Q: What does r2SCAN+rVV10 give for In(001) [I4/mmm]/YSb(100) [Fm-3m]?
A: The separation work is 0.715 J/m2, the shortest interfacial contact distance is 3.02 angstrom and the work function of the film minus that of the substrate is -0.165 eV.

Task: estimate the r2SCAN+rVV10 result for Pt2Si(101) [I4/mmm]/AlNbO4(20-1) [C2/m], fit 3 (remark: this method failed a lab check: work of separation).
Answer: separation work 0.637 J/m2

Q: What does r2SCAN+rVV10 give for Pnma Sr3SiO(100) on R-3m LaSb5O12(10-14)?
A: The shortest interfacial contact distance is 2.12 angstrom.

Task: estimate the r2SCAN+rVV10 with HSE06 band edges result for a film of YF3(010) [Pnma] on Rb2P3(111) [Fmmm].
Answer: valence band offset E_v(film) − E_v(substrate) -7.30 eV and conduction band offset E_c(film) − E_c(substrate) 1.66 eV

Task: estimate the r2SCAN+rVV10 result for Pa(110) [I4/mmm]/Cs(111) [Im-3m].
Answer: separation work 0.637 J/m2, shortest interfacial contact distance 3.91 angstrom and work function of the film minus that of the substrate 1.57 eV

Q: What does r2SCAN with HSE06 band edges give for the Ti5Ge3–CdZnTe2(110) interface (remark: this method failed a lab check: a barrier's change between two contacts on one III–V crystal; this method failed a lab check: a barrier's change between two nitrides or other such compounds on Si or Ge)?
A: The φ_Bn is 0.225 eV and the φ_Bp is 1.25 eV.

Q: What does r2SCAN+rVV10 give for Rh(001)/bismite-type Bi2O3(−101)?
A: The equilibrium interfacial distance d_0 is 1.98 angstrom.

Task: estimate the r2SCAN+rVV10 with HSE06 band edges result for YOI on SnS.
Answer: conduction band offset E_c(top layer) − E_c(bottom layer) 0.475 eV

Task: estimate the r2SCAN+rVV10 result for KNdS2(0001) [R-3m]/MgI2(0001) [P-3m1].
Answer: separation work 0.174 J/m2, shortest interfacial contact distance 3.66 angstrom and interface dipole -0.339 eV

Task: estimate the r2SCAN+rVV10 result for GeO2(110) [P42/mnm]/CdS(110) [F-43m].
Answer: separation work 0.412 J/m2, shortest interfacial contact distance 2.36 angstrom and interface dipole 0.375 eV

Task: estimate the r2SCAN+rVV10 result for Er(10-11) [P63/mmc]/BN(110) [F-43m] (remark: this method failed a lab check: work of separation).
Answer: separation work 2.23 J/m2

Task: estimate the r2SCAN meta-GGA result for θ-TaN (space group P-6m2).
Answer: calculated energy band gap 0.00 eV
As measured, TaN (ε, hexagonal B35) has a band gap of 0 eV (a metal, no gap).